When rhombohedral Ru<sub>3</sub>Co<sub>2</sub>Al<sub>5</sub> (R-3m, #166) (at 6 gigapascals) is calculated with DFT-r2SCAN, the relative change in volume ΔV/V<sub>0</sub> is -2.653 %.
When rhombohedral Mo<sub>6</sub>Ni<sub>7</sub> (R-3m, #166) (+3% uniaxial deformation along [1-100], cell otherwise fixed) is calculated with DFT-r2SCAN, the DOS within ~0.4 eV of E<sub>F</sub> is 1.177 states/eV per atom, the strain energy per atom is 12.15 meV per atom and the applied uniaxial stress (σ > 0 for tension) is 10.45 GPa.
When hexagonal NiCo<sub>5</sub>Ge<sub>3</sub> (P6<sub>3</sub>/mcm, #193) (at 2 gigapascals) is calculated with DFT-PBEsol, the length of lattice vector a is 6.857 Å, the unit-cell parameter c is 4.924 Å, the ρ is 9.463 g cm⁻³, the mean nearest-neighbour (NN) spacing is 2.342 Å, the minimum first-shell coordination distance d<sub>min</sub> of Ge is 2.281 Å and the maximum first-shell Ge–neighbour separation r<sub>max</sub> is 2.673 Å.
We ran DFT-PBEsol on tetragonal Ba<sub>2</sub>SrHf<sub>3</sub>O<sub>9</sub> (P4/mmm, #123) (at 1.5 gigapascals) and found that its mean atomic volume is 14 Å^3/atom.
When rhombohedral IrCo<sub>2</sub>PdGa<sub>4</sub> (R-3m, #166) is calculated with HSE12s, the net spin moment is 0.4 μ_B/atom.
When rhombohedral BaVF<sub>6</sub> (R-3, #148) is calculated with DFT-r2SCAN, the net spin moment is 0.1 μ_B/atom.
We ran DFT-PBEsol on orthorhombic Mo<sub>4</sub>Ag<sub>3</sub> (Fmmm, #69) and found that its frequency of the lowest Γ-point optical mode (negative values denote imaginary frequencies) is 21.70 cm-1.
We ran AM05 on tetragonal Y<sub>2</sub>SeO<sub>6</sub> (I-42m, #121) (-3% (110) biaxial strain) and found that its CBM effective mass is 0.76 m₀.
We ran optB86b-vdW on orthorhombic MnGaB (Cmmm, #65) (remark: doubtful: it includes the strain energy of another functional's geometry) and found that its formation enthalpy is -0.3 eV/atom.
We ran DFT-r2SCAN on triclinic MnFeCo<sub>3</sub>Ni<sub>2</sub>Pd (P-1, #2) and found that its net spin moment is 1.7 μ_B/atom.
We ran DFT-PBEsol on tetragonal KCd<sub>2</sub>InS<sub>4</sub> (I-42m, #121) (remark: without LO-TO splitting) and found that its ω<sub>max</sub>(Γ) is 319 cm-1.
We ran r2SCAN+D3(BJ) on monoclinic PtV<sub>2</sub>Se<sub>6</sub> (C2/m, #12) (spin-paired calculation) and found that its DOS within ~0.4 eV of E<sub>F</sub> is 0.575 states/eV per atom and its total energy referenced to the ferromagnetically initialised calculation is 208.3 meV per V atom.